Simulation summary

HSE06 hybrid DFT gives BiGaO4 (Cmmm, no. 65) a magnetic moment of 0.00 μB/atom.
r2SCAN meta-GGA gives V3In2C (P4132, no. 213) (remark: the magnetic order is undecided) a magnetic moment of 0.01 μB/atom.
r2SCAN meta-GGA predicts that Mn5GeB2 (I4/mcm) has a magnetic moment of 1.33 μB/atom.
r2SCAN+rVV10 gives LaVOTe2 (C2/m, no. 12) a magnetic moment of 0.44 μB/atom.
HSE06 hybrid DFT predicts that Sr9Ag2Cd4O14 (C2/m, no. 12) has a magnetic moment of 0.00 μB/atom.
r2SCAN meta-GGA predicts that Ca4Ni2RhC5 (C2/m) has a magnetic moment of 0.00 μB/atom.
r2SCAN meta-GGA predicts that CaRhGa6 (P4/mmm, no. 123) has a magnetic moment of 0.00 μB/atom.
r2SCAN meta-GGA predicts that GdZnAlGe2 (P3m1, no. 156) (remark: the magnetic order is undecided) has a magnetic moment of 1.40 μB/atom.
r2SCAN meta-GGA gives CaPt4Ge2 (P42/mnm, no. 136) a magnetic moment of 0.00 μB/atom.
r2SCAN+rVV10 predicts that ordered Mg0.5Cd0.5S (P-4m2, no. 115) has a magnetic moment of 0.00 μB/atom.
r2SCAN+U predicts that Ti2VO5 (Cm, no. 8) has a magnetic moment of 0.25 μB/atom.
r2SCAN meta-GGA gives Li2TiTeO6 (Pnn2, no. 34) a magnetic moment of 0.00 μB/atom.